Compound & Symmetry & Case & Theory & Remark & Result \\
\hline
NbMnS$_4$ & Amm2, orthorhombic & +1.6% isotropic strain within the (100) plane & rev-vdW-DF2 & doubtful & density of states within about 0.4 eV of the Fermi level 0.483 states/eV per atom; energy relative to the unstrained cell 4.278 meV/atom \\
CeNO$_4$ & Cmcm, orthorhombic & +3% uniaxial strain parallel to [100] & PBE & doubtful & density of states within about 0.4 eV of the Fermi level 0.771 states/eV per atom; spin polarisation near the Fermi level 83.57 % \\
ordered LiCuP$_{0.25}$As$_{0.75}$ & Amm2, orthorhombic & - & PBEsol & - & density of states within about 0.4 eV of the Fermi level 0.328 states/eV per atom \\
ordered Ta$_{0.5}$Nb$_{0.5}$Ru & P4mm, tetragonal & pressurized to 8 GPa & WC & doubtful: the average over energy may be far from the value at the Fermi level itself, and can even change the other way & density of states within about 0.4 eV of the Fermi level 0.860 states/eV per atom \\
Pu2C3-type La$_2$C$_3$ & - & -1.6% isotropic strain within the (001) plane & r2SCAN & - & density of states within about 0.4 eV of the Fermi level 0.622 states/eV per atom \\
MoNbN$_2$ & Cm, monoclinic & +2% isotropic strain within the (001) plane & PBEsol & - & density of states within about 0.4 eV of the Fermi level 0.390 states/eV per atom; energy relative to the unstrained cell 17.56 meV/atom; mean in-plane stress, positive in tension 13.88 GPa \\
Os$_2$CsO$_6$ & Fd$\bar{3}$m, cubic & pressurized to 3 GPa & r2SCAN & - & density of states within about 0.4 eV of the Fermi level 0.566 states/eV per atom \\
Re$_3$MoS$_4$Te$_4$ & R3m, rhombohedral & - & PBE & - & density of states within about 0.4 eV of the Fermi level 0.257 states/eV per atom \\